Calculations on Gd2Zr2O7 (Fd-3m) with DFT-r2SCAN yield a lowest optical phonon frequency of 39 1/cm.

With DFT-r2SCAN, we obtain for Hf2AsTe2 (R-3m) a theoretical density of 8.52 g cm⁻³, an energy relative to competing phases of -3 meV/atom, an atomization energy per atom of 5.09 eV atom⁻¹ and a DOS at the Fermi level of 0.29 per eV per atom.

Calculations on Ga1 Mo1 O4 (I4_1md) with r2SCAN+U yield a piezoelectric charge coefficient d33 along the direction of its maximum of 7.4 pC/N, a maximum longitudinal piezoelectric stress coefficient of 2.25 C m⁻², a highest e31,f of a substrate-clamped film of 0.84 C m⁻², a dh of 4.7 pC/N, an algebraically smallest principal piezoelectric strain constant under a polar-axis field of -1.3 pC/N and a largest shear piezoelectric strain constant of 6.8 pC/N.

With r2SCAN+rVV10, we obtain for aluminum monotelluride (P6_3/mmc) a mean atomic volume of 31.4 Å^3/atom.

With DFT-r2SCAN, we obtain for Co2 In1 Nd2 (P4/mbm) (remark: 4f levels left out) a calculated band-gap energy of 0.00 eV.

Calculations on Mg1 Ni1 Ti1 (P4/nmm) with DFT-r2SCAN yield a magnetic moment per atom of 0.00 μB/atom.

Calculations on kesterite Ag2ZnSiSe4 (gap: own, wavelength: 589, thickness: 500) with r2SCAN with independent particles and r2SCANh's gap, where absorption reaches 1 per μm yield an E(α = 1 μm⁻¹) of 2.18 eV.

With DFT-HSE06, we obtain for Ga2 S2 Te1 (I4_1md) a calculated band-gap energy of 3.01 eV.

With r2SCAN+rVV10, we obtain for La5 S2 Te5 (C2/m) a mean atomic volume of 33.2 Å^3/atom.

With r2SCAN with the gap of HSE06, with independent particles, we obtain for O9 Ti4 Tl2 (C2/m) a k_film(365 nm) of 0.00 and a film refractive index at 365 nm of 2.53.

With r2SCAN+rVV10, we obtain for Lu1 S2 Tl1 (R-3m) an elastic shear modulus of 33 GPa and a Young's modulus of elasticity of 82 GPa.

Calculations on F6 Ge1 Mn1 (Fm-3m) (gap: HSE06, wavelength: 193, thickness: 500) with r2SCAN+U with independent particles and HSE06's gap yield a polarization-dependent absorption edge shift of 0.28 eV, an α at λ = 193 nm of 4.86 per μm, a maximum theoretical power conversion efficiency (PCE) of a solar absorber layer 500 nm thick of 0.0 %, an ε∞ (IPA) of 1.98 and an Abbe number of 67.4.

Calculations on the (331) surface plane of gallium phosphide with DFT-r2SCAN (remark: may be polar) yield a γ_surf of 1.23 J m-2. Experiment gives GaP (zinc-blende, F-43m) a surface energy of 1.9 J/m² ((110) face).

With DFT-r2SCAN, we obtain for S1 Zr2 (Pnnm) a mean atomic volume of 18.7 Å^3/atom.

Calculations on Cu2ZnSiSe2S2 (Pc) (temperature: 300) with Boltzmann equation in the hybrid HSE06 yield a directionally averaged HSE06 κL at 300 K of 4.19 W/(m·K), a lowest directional lattice thermal conductivity at 300 K from the Boltzmann transport equation with HSE06 of 4.06 W/(m·K), a lattice thermal conductivity anisotropy ratio κ_max/κ_min at 300 K (BTE, HSE06) of 1.06, a mean ratio of phonon linewidth to phonon frequency at 300 K from the Boltzmann equation with HSE06 force constants of 3.24 % and a ratio of coherences' conductivity κC to total lattice thermal conductivity at 300 K (Boltzmann equation, HSE06) of 3.24 %.

Calculations on CaTi(BO3)2 (R-3) with Boltzmann equation in r2SCAN yield a coherence fraction κC/(κP + κC) at 300 K from r2SCAN BTE calculations of 4.62 %, a κL anisotropy (max/min) at 300 K from the r²SCAN phonon BTE of 1.69, a 300 K lattice thermal conductivity (LTC) in the lowest-κ direction from r2SCAN Boltzmann transport calculations of 5.91 W/(m·K), an average frequency-normalised phonon broadening at 300 K at the r2SCAN level of 1.5 % and a r2SCAN BTE lattice thermal conductivity at 300 K, averaged over x, y and z of 8.61 W/(m·K).

With HSE06, on the structure from r2SCAN+U, of the electrons alone, at long wavelengths, we obtain for Gd2 O5 Zr1 (Cmcm) a Δn of 0.046 and an index of refraction of 1.882.

Calculations on Cu2 Se3 Zr1 (C2/m) with AMSET without the carriers' screening of phonons (r2SCAN's bands fitted to HSE06's, with spin-orbit coupling) yield a POP share of the total electron scattering rate at 600 K (pure crystal) of 96 %, an n-type power factor anisotropy at 600 K (AMSET, best-axis peak over worst-axis value at the same doping) of 25.8, a (S²σ)_max along the best-performing axis (n-type, T = 600 K, AMSET) of 32.4 μW/(cm K²), an electrical conductivity at an electron concentration of 10¹⁹ cm⁻³ and 600 K (AMSET) of 32 S/cm and an electron drift mobility μ computed using AMSET at a carrier density of 10¹⁹ cm⁻³ and 600 K of 20 cm2/V·s.

With DFT-r2SCAN, we obtain for Ho5 Sb2 Tl2 (Cmce) a ΔHf of -0.88 eV atom⁻¹.

Calculations on Y12Fe5C15 (P-62m) with DFT-r2SCAN yield a maximum local magnetic moment of 1.46 Bohr magnetons, a μ_0M_s of 0.00 T, a Fermi-level spin polarization magnitude of 0.00 % and a min(E_non-FM) − EFM of -22 meV per magnetic atom.

Calculations on As1 Cu1 Ge1 Te1 (Pmn2_1) with DFT-HSE06 yield a calculated band-gap energy of 0.00 eV.

Calculations on Hg1 Mg2 Te3 (Cc) with G0W0 with spin-orbit coupling yield a calculated band-gap energy of 2.27 eV.

Calculations on Ba3Cu4As4 (C2/m) with DFT-r2SCAN yield a magnetic moment per atom of 0.00 μB/atom.

Calculations on C2 F1 Y4 (R-3m) with DFT-HSE06 yield a calculated band-gap energy of 0.00 eV.

With DFT-r2SCAN, we obtain for O6 Se2 Ti1 (P2_1/c) a ΔHf of -1.63 eV atom⁻¹.

Calculations on ditantalum nitride (P-3m1) with DFT-r2SCAN yield a r2SCAN plasma frequency of 6.33 eV, a ρ(300 K) for 8 nm × 8 nm wire from r2SCAN of 21.4 micro-ohm cm, an electrical resistivity due to phonon scattering at 77 K, calculated with Ziman's formula and the r2SCAN functional of 2.67 micro-ohm cm, a τ_Drude (300 K, r2SCAN) of 6.8 fs, a phonon-limited temperature coefficient of resistivity α (r2SCAN, 300 K) of 0.391 % per K and an electrical resistivity anisotropy ratio (max/min) of 1.76.

Calculations on the (111) surface plane of B1 Cu2 In1 Se4 (I-42m) with DFT-r2SCAN (remark: may be polar) yield a γ_surf of 0.44 J m-2.

Calculations on the (10-1) surface plane of S1 Si1 Te1 (C2/m) with DFT-r2SCAN yield a γ_surf of 0.04 J m-2.

With DFT-HSE06, we obtain for zinc silicate-III a high-frequency dielectric constant of 2.83, a frequency of the lowest-lying optic mode at the zone centre of 70 1/cm and a highest optical phonon frequency for q → 0 including the nonanalytic term of 1038 1/cm.

Calculations on Ca1 In1 Pd1 (P-62m) with r2SCAN+rVV10 yield a mean atomic volume of 22.2 Å^3/atom.

With r2SCAN+U, we obtain for CaNiSi2O6 (C2/c) (remark: without scattering by spins) a κL along a at 300 K (BTE, r2SCAN+U) of 6.86 W/(m·K), a r2SCAN+U phonon thermal conductivity in the b direction at 300 K from the Boltzmann transport equation of 5.97 W/(m·K), a κL along c at 300 K (r2SCAN+U, phonon BTE) of 10.32 W/(m·K), a largest principal value of the r2SCAN+U BTE lattice thermal conductivity tensor at 300 K of 10.50 W/(m·K) and a r2SCAN+U BTE mean phonon thermal conductivity at 300 K neglecting phonon-isotope scattering of 7.84 W/(m·K).

Calculations on Mo1 Ti1 (Cmmm) with DFT-r2SCAN yield a theoretical density of 7.55 g cm⁻³, an energy relative to competing phases of 55 meV/atom, an atomization energy per atom of 5.22 eV atom⁻¹ and a DOS at the Fermi level of 1.09 per eV per atom.